Simulation summary

According to SevenNet-0 (machine-learned potential), Nb2Lu2SiO9 (C2/m, #12) (remark: without LO-TO splitting) has a top optical phonon of 1034 cm-1.
At the PET-OMat-S (machine-learned potential) level, Ru4TaGe3 (I4/mmm, #139) (remark: without LO-TO splitting) shows a top optical phonon of 243 cm-1.